Sr2La2Mg2TaSbO12 (P2_1), (011) surface / r2SCAN / E_surf: 1.44 J m⁻²
NiZnAs (Pnma), (102) surface, spin polarization neglected / r2SCAN / E_surf: 0.79 J m⁻²
V4Mo3Tc (I4/mmm), (105) surface / r2SCAN / E_surf: 3.31 J m⁻²
MnP-type MoAs (Pnma), (101) surface / r2SCAN / E_surf: 1.13 J m⁻²
Mg6Ni13Rh3Si7 (R3m), (11-20) surface, spin polarization neglected / r2SCAN / E_surf: 1.80 J m⁻²
wadsleyite-type Mn2GeO4, (120) surface / r²SCAN+U / E_surf: 0.99 J m⁻²
BeScB3O7 (C222_1), (110) surface / r2SCAN / E_surf: 0.83 J m⁻²
Ni2GaSi3 (C222_1), (111) surface, spin polarization neglected / r2SCAN / E_surf: 1.43 J m⁻²
SnGe4O9 (C2), (13-1) surface / r2SCAN (remark: may be polar) / E_surf: 0.84 J m⁻²
Li2ZrTeO6 (R3), (01-15) surface / r2SCAN / E_surf: 1.42 J m⁻²
LiSr4BiTe3 (Pnma), (110) surface / r²SCAN+rVV10 (remark: perhaps lowered by a distortion) / E_surf: 0.64 J m⁻²
Zr4W5Mo3 (R-3m), (01-12) surface / r2SCAN / E_surf: 3.07 J m⁻²
AcCu3 (Pnma), (011) surface / r²SCAN+rVV10 / E_surf: 1.24 J m⁻²
Ba4Sr3LaIr4Ta4O24 (P-43m), (310) surface / r2SCAN / E_surf: 1.09 J m⁻²
RbAg2NbS4 (I222), (100) surface / r²SCAN+rVV10 / E_surf: 0.26 J m⁻²
AgInGeS4 (I-4), (101) surface / r2SCAN (remark: may be polar) / E_surf: 0.52 J m⁻²
BaCa3Mg8N8 (P-3m1), (02-21) surface / r2SCAN / E_surf: 0.85 J m⁻²
Ag3NbS4 (P-43m), (110) surface / r2SCAN / E_surf: 0.44 J m⁻²
BaSr3Ga2Nb2O12 (P4_2/mcm), (111) surface / r2SCAN / E_surf: 1.40 J m⁻²
Ru2ZrGa (P4/mmm), (001) surface / r2SCAN / E_surf: 2.35 J m⁻²
C15 CuBe2, (211) surface / r2SCAN / E_surf: 2.51 J m⁻²
SrZrN2 (R-3m), (10-14) surface / r2SCAN / E_surf: 0.78 J m⁻²
BaThO3 (Pnma), (010) surface / r²SCAN+rVV10 / E_surf: 1.02 J m⁻²
Ag2CdSnSe4 (Pc), (110) surface / r²SCAN+rVV10 / E_surf: 0.34 J m⁻²
Cs2CuBi (Cmcm), (310) surface / r2SCAN / E_surf: 0.20 J m⁻²
Mn2Co2Ni2SnGe (R-3m), (01-18) surface / r2SCAN / E_surf: 1.59 J m⁻²
Nb5WOs2 (P-4m2), (211) surface / r2SCAN / E_surf: 3.04 J m⁻²
K2HgCdF6 (P2_1/c), (11-2) surface / r²SCAN+rVV10 / E_surf: 0.52 J m⁻²
RhPd3ZnIn3 (R-3m), (01-12) surface / r2SCAN / E_surf: 1.08 J m⁻²
Sr3MnTi4O12 (P4_2/nmc), (001) surface / r²SCAN+U (remark: may be polar) / E_surf: 1.20 J m⁻²
Ba3GeO5 (I4/mcm), (111) surface / r2SCAN / E_surf: 0.84 J m⁻²
Cs2C14As3 (P-1), (001) surface / r²SCAN+rVV10 / E_surf: 0.19 J m⁻²